crystal, case, theory, remark, result
unsupported 8-cation-layer ZrO₂ (100) slab cleaved from the tetragonal P42/nmc phase, "indexed in a 3.6 × 3.6 × 5.2 Å basis, double-sided HF adsorption, 3 per side per 37 Å² cell", LDA on r2SCAN+rVV10 geometries, not checked against measurements; it may have no barrier to the lower form; only metastable, "surface energy per unit area (mean of both faces, relative to the crystal and free HF at 0 K) -0.99 J/m2; energy measured from the monoclinic (P21/c) bulk and a reservoir of free HF at 0 K -235.0 meV per cation"
Pbcn HfO₂ (001) slab in vacuum (6 cation layers), "indexed in a 4.9 × 5.7 × 5.2 Å basis, double-sided H₂O adsorption, 1 per side per 28 Å² cell", PBEsol on r2SCAN+rVV10 geometries, the same calculation in r2SCAN+rVV10 missed its lab check, "surface energy per unit area (mean of both faces, relative to the crystal and free H2O at 0 K) 0.66 J/m2; integral adsorption energy per H₂O, starting from the uncovered film (negative for exothermic uptake) -1.751 eV"
unsupported 10-cation-layer Hf₀.₅Zr₀.₅O₂ (100) slab cleaved from the tetragonal P42/nmc phase, "Miller indices referred to a 3.6 × 3.6 × 5.2 Å cell, alternating Hf and Zr planes, clean surface", LDA on r2SCAN+rVV10 geometries, not checked against measurements; it may have no barrier to the lower form; only metastable, surface energy per unit area (mean of both faces) 1.83 J/m2; energy difference E − Em (m: bulk monoclinic P21/c phase) 507.9 meV per cation; absolute vacuum-level difference between the two surfaces 0.00 eV